Computed values

| Formula | Symmetry | System | Method | Remark | Result |
|---|---|---|---|---|---|
| orthorhombic MoSiZr | No. 69 | (110) surface, 8.8 Å film | GGA-PBE | - | mean NN distance 2.604 angstrom; film thickness (nucleus to nucleus) 7.700 angstrom; shortest interatomic distance d_min 2.538 angstrom |
| HfZr3O8 | Pmm2 | neutral Hf-on-Zr antisite (site 2 of 2), 24-atom cell, from the pure elements | GGA-PBE | doubtful: it includes the strain energy of another functional's geometry | E_f -0.29 eV |
| monoclinic ordered Mg0.4Cd0.6Te | No. 8 | Ga substitutional on Cd (site 2 of 3), 1 in 9 | GGA-PBEsol | - | ΔE_sub 0.95 eV |
| beta-NTa2 | - | (10-10) surface, 18.2 Å film | r²SCAN | - | D(E) averaged from about 0.2 eV below to about 0.2 eV above E_F 0.463 states/eV per atom |
| orthorhombic CGe4PbSi4 | No. 44 | - | r²SCAN | doubtful | D(E) averaged from about 0.4 eV below to about 0.4 eV above E_F 0.133 states/eV per atom |
| rhombohedral ordered Mg0.2Zn0.8Te | No. 160 | - | PET-OMAD-S (machine-learned potential) | - | lowest optical phonon frequency at Γ (imaginary shown as negative) 26.55 cm-1 |
| monoclinic ordered In0.75Al0.25P | No. 8 | (010) surface, 8.3 Å film | r²SCAN+rVV10 | - | ionization potential 5.65 eV |
| hexagonal Ga3Y | No. 194 | (0001) surface, 9.0 Å film | GGA-PBEsol | - | work function φ 3.69 eV |